Simulation summary

[MS-PBEl] Zr2Ta4Mo2SiGe3 [#5] (remark: doubtful: it includes the strain energy of another functional's geometry): formation energy = -0.38 eV/atom
[r2SCAN] Ag2SiSTe2 [#36]: formation energy = -0.18 eV/atom
[r2SCAN] Pt7Ag2 [#162]: formation energy = 0.00 eV/atom
[PBEsol] EuGe2-type barium disilicide: formation energy = -0.42 eV/atom [measured: BaSi2 (Pnma): formation enthalpy -36.6 kcal/mol, or -0.529 eV/atom (298 K)]
[PBEsol] Ta5WRu4 [P4/mmm]: formation energy = -0.27 eV/atom
[SG4] LiCuHPS4 [#1]: formation energy = -0.42 eV/atom
[PBEsol] Hf3Sc3Ru4Ga2 [#139]: formation energy = -0.67 eV/atom
[TM] Ti4TaNb3Te4 [#107] (remark: doubtful: it includes the strain energy of another functional's geometry): formation energy = -0.51 eV/atom
[vdW-DF-cx] ZrNbW2N4 [#187] (remark: doubtful: it includes the strain energy of another functional's geometry): formation energy = -1.10 eV/atom
[r2SCAN] Sr2Pd2Si3Ge3 [#5]: formation energy = -0.54 eV/atom
[r2SCAN] Ru3Ga [#194]: formation energy = 0.06 eV/atom
[MS0] ThNAt [P4/nmm], sheet, 1 layer (remark: doubtful: it includes the strain energy of another functional's geometry): formation energy = -1.83 eV/atom
[PBEsol] chalcopyrite silver aluminum telluride: formation energy = -0.30 eV/atom
[HSE06] BaCa3Mg4P4H4 [#107]: formation energy = -0.84 eV/atom
[PBEsol] Co4PtNi [#191]: formation energy = 0.03 eV/atom
[HSE06] Sr2PdAg3Sb4 [#115]: formation energy = -0.57 eV/atom
[MS-PBEl] Co4Ni [C2/m] (remark: doubtful: it includes the strain energy of another functional's geometry): formation energy = -0.02 eV/atom
[HSE06] BaNb2O6 (barium metaniobate) [#12]: formation energy = -2.94 eV/atom
[PET-OMat-S (machine-learned potential)] Ti2V3Si4 [P21/c]: formation energy = -0.71 eV/atom
[r2SCAN] ZrTaW4 [P63mc]: formation energy = -0.02 eV/atom
[r²SCAN+rVV10] BaSrBi4O12 [C2/m] (remark: doubtful: it includes the strain energy of another functional's geometry): formation energy = -1.57 eV/atom
[r2SCAN] Zr2TiMoZn2 [#65]: formation energy = -0.23 eV/atom
[r2SCAN] W4Ru6NiPt [P1]: formation energy = 0.11 eV/atom
[LDA] RbKC2O2 [Cmcm] (remark: doubtful: it includes the strain energy of another functional's geometry): formation energy = -0.96 eV/atom
[r²SCAN+rVV10] ordered GeSe0.5Te0.5 [#26]: formation energy = -0.09 eV/atom
[PBEsol] Ba4ZnO [#63]: formation energy = -0.89 eV/atom
[PET-OMAD-S (machine-learned potential)] Ti4Rh5Al [P4/mmm]: formation energy = -0.83 eV/atom
[PBEsol] AuAg3 [#63]: formation energy = -0.03 eV/atom
[r2SCAN] HfTa3Si2 [Fmm2]: formation energy = -0.64 eV/atom
[HSE06] Co2PdNi3 [#12] (remark: doubtful: it includes the strain energy of another functional's geometry): formation energy = -0.12 eV/atom
[r2SCAN] KTlSe2 [#140]: formation energy = -0.81 eV/atom
[optPBE-vdW] Sr2Ca2SiGe [#74]: formation energy = -0.55 eV/atom